* polar orthorhombic (Pca21) HfO2 with Ti on 6.25% of the cation sites, (111) film at +2% biaxial strain, one quasi-random Hf30Ti2O64 cell: LDA (remark: not checked against measurements) tr(ε^S)/3 (static, relative) 25.8, through-thickness static dielectric constant at fixed strain 23.6, average high-frequency dielectric constant ε_∞ 5.29, ε_11^S (static, a = long axis) 22.0, clamped static relative permittivity along b 28.7, ε_c at fixed strain (static, polar axis) 26.9
* near-interfacial H_i defect in the SiO2-on-Si(001) structure (model #3), 8.3 Å into Si from interface 1, 2 Si bonds at q = +1, 1 Si bonds at q = -1: r²SCAN (remark: one site in one model; shallow levels aren't counted) energetically favored charge state with E_F at the VBM of silicon 1 e, charge state of lowest formation energy at the Si conduction band minimum -1 e
* unsupported ultrathin film of rutile-phase TiO2 (P42/mnm) consisting of 2 cation planes parallel to (110), clean surface: LDA on r2SCAN+rVV10 geometries (remark: not checked against measurements; these methods wrongly put other TiO2 phases below rutile) total energy minus that of the bulk rutile (P42/mnm) phase 392.2 meV per cation
* Si0.5Ge0.5(001)-(2×1) with H background coverage around the reaction site, fully strained to Si (−2.0%), reaction Si2H6(g) → SiH3* + SiH3* (dissociative adsorption) at the two atoms of one dimer (bare Si and bare Si), lateral cell area of 2.36 nm²: HSE06-D3(BJ)//r2SCAN+rVV10 (remark: not checked against measurements; one random arrangement of the alloy) reactant adsorption energy (negative if bound) -0.64 eV, reaction energy relative to the separated reactants -2.84 eV
* amorphous multicomponent oxide with In, Ga and Zn cations in a mole ratio of 4:1:1, Ga atom (bonded to 5 O at 1.83 to 2.13 Å), defect-free, melt-quenched sample 2: LAK on r2SCAN geometries (remark: such values missed their lab check; a learned potential made the glass) ⁷¹Ga C_Q -25.3 MHz
* amorphous multicomponent oxide with In, Ga and Zn cations in a mole ratio of 4:2:3, O atom (bonded to 1 In and 2 Ga at 1.83 to 2.15 Å), defect-free, melt-quenched sample 1: r²SCAN (remark: such values missed their lab check; a learned potential made the glass) nuclear quadrupole coupling constant C_Q of ¹⁷O -2.95 MHz, electric-field-gradient (EFG) asymmetry η 0.85
* gallium zinc oxide (amorphous, 1 Ga per 1 Zn), Ga atom (neighbours O at 1.85, 1.90 and 1.92 Å; H at 1.57 Å; nearest metal Ga at 2.94 Å; 1.57 Å from the defect) at an O vacancy holding one H (charge 0; as H on metal; the missing O was bonded to 1 Ga and 3 Zn; nearest metals Ga at 1.9 Å, Zn at 2.4 Å, Zn at 2.6 Å, Ga at 2.8 Å and Zn at 2.9 Å): HSE06 on r2SCAN geometries (remark: not checked against measurements; a learned potential made the glass; this method's Ga and In couplings were 30 to 70% too small in two measured radicals; the isotropic part lacks core polarization; this form is never the stable one in HSE06) a_iso for ⁶⁹Ga 54.3 MHz, smallest-magnitude principal value of the ⁶⁹Ga hyperfine tensor 50.8 MHz, ⁶⁹Ga hyperfine tensor eigenvalue of second-largest magnitude 51.0 MHz, ⁶⁹Ga HFC tensor principal value of greatest magnitude 61.3 MHz
* HCl/β-Ga2O3(010) (reconstructed, initially bare, HCl coverage 10.2 nm⁻²), reaction HCl(g) → HCl(surface, split or whole), A = 1.37 nm² per surface cell: HSE06//r2SCAN+rVV10 (remark: not checked against measurements; a rebuilt layer, which a real surface needn't reach) mean reaction energy between zero coverage and this coverage -1.27 eV, average reaction energy from 7.3 per nm² to this coverage -0.31 eV
* adsorbed IrH on Al/Ir-terminated IrAl(110): rev-vdW-DF2 (remark: this method missed its lab check) energy of formation from Ir(s) and H2(g) 1.18 eV
* alpha-quartz SiO2, tin–magnesium complex (Sn(Si)–Mg(Si)), spin magnetic moments of 0 and 1 μB in charge states 0 and -1, respectively: r²SCAN (remark: it has rearranged away from the named sites) ΔQ (0/-1) 12.01 amu^½ Å, maximum displacement of any atom between the q = 0 and q = -1 geometries 1.00 Å
* bare Cu(111), F atom (bonded to I, and to Cu of the surface; F-I 2.01 Å, F-surface Cu 2.27 Å; one of 2 alike) of intact adsorbed IF5, coverage 1.14 per nm²: r2SCAN ΔSCF on r2SCAN+rVV10 geometries (remark: not checked against measurements; partly dissociated, with a bond stretched by over 18%) core-level shift (CLS) of F 1s, after addition of the surface's pre-adsorption work function, with respect to F bonded to I and 1.83 Å from its heavy neighbour in the free IF5 molecule -5.35 eV, initial-state part of the F 1s shift (relative to F bonded to I in gaseous IF5, 1.83 Å from its heavy neighbour, after adding the adsorbate-free surface's work function) -1.76 eV, final-state (screening) part of the F 1s shift (relative to F bonded to I in gaseous IF5, 1.83 Å from its heavy neighbour, after adding the adsorbate-free surface's work function) -3.59 eV
* Cu/Au(111) (single adatom, B step, triangular microfacet): GGA-PBEsol energy at the lower step edge relative to the terrace -0.632 eV